Computed values

(101) face of α-cristobalite (SiO<sub>2</sub>) bearing 4.9 single silanols (≡Si–OH) per square nanometre, reaction O-H* + Si(OMe)4 + NH3 → O-Si(OMe)3* + MeOH + NH3 (first ligand exchange), 1.63 nm² supercell by r2SCAN+rVV10 (remark: not checked against measurements) → co-adsorption energy of both molecules before reaction, negative if bound -1.78 eV, reaction energy after byproduct desorption, relative to the separated reactants -0.61 eV, energy of reaction ΔE<sub>r</sub> at the most favourable site studied (reactants and products both separated) -0.87 eV, energy of reaction with all products still adsorbed, relative to the isolated reactants -1.79 eV, energy of desorption of both gaseous products 1.18 eV
wurtzite GaN (P63mc), Al on Ga's site next to interstitial Li, charge +1, atom: Li with 3 N at 1.95 to 1.97 Å and 6 Ga at 2.31 to 2.41 Å, part of the defect by PBEsol ΔSCF on r2SCAN geometries (remark: such values missed their lab check, which had only other elements) → Li 1s core-level binding energy shift relative to substitutional Li on the Ga site in charge state -2 3.75 eV
amorphous-phase In<sub>2</sub>O<sub>3</sub>, O atom (bonded to 3 In; 3.05 Å from the defect) at an O vacancy holding one H (charge +1; as H on metal; the missing O was bonded to 4 In; nearest metals In at 2.0 Å, In at 2.1 Å, In at 2.2 Å, In at 2.9 Å and In at 3.5 Å) by LAK on r2SCAN geometries (remark: such values missed their lab check; a learned potential made the glass) → ¹⁷O quadrupole coupling constant (C_Q) 4.78 MHz
anatase cell of 16 TiO<sub>2</sub> units with B occupying 3 of the Ti sites and 1 of the interstitial sites, lowest-energy configuration found, relaxed to zero stress, space group P1, parent anatase axes with a ≤ b, single domain at 0 K and constant strain by r2SCAN+rVV10 with PBEsol's Born charges and ε∞ (remark: this method missed its lab check) → average static dielectric constant 27.4, static dielectric tensor component ε<sub>aa</sub> 33.8, static dielectric constant along b 27.3, static permittivity parallel to the c axis 21.0